Calculations on YbNi2Ge2 (space group I4/mmm, no. 139) with DFT (r2SCAN) yield a cell parameter a of 4.014 Å, a c-axis length of 9.832 Å, a ρ_calc of 9.135 g/cc, a mean nearest-neighbour (NN) spacing of 2.486 Å, a d_min(Ni–first shell) of 2.329 Å and a maximum distance from Ni to its first-shell neighbors of 2.329 Å. In the lab, it shows a = 4.001, c = 9.733 Å (CeAl2Ga2 type). With DFT (r2SCAN), we obtain for MoPt4 (space group I4/m) (+1.2% biaxial strain in the (001) plane) a cell parameter a of 6.317 Å, a c-axis length of 3.857 Å, a ρ_calc of 18.91 g/cc, a mean nearest-neighbour (NN) spacing of 2.745 Å, a d_min(Mo–first shell) of 2.755 Å and a maximum distance from Mo to its first-shell neighbors of 2.829 Å.